First-principles data

| Formula | Space group | Functional | Work function [eV] |
|---|---|---|---|
| (10-11)-oriented BeTiSi surface | P6_3/mmc | r2SCAN meta-GGA | 3.89 |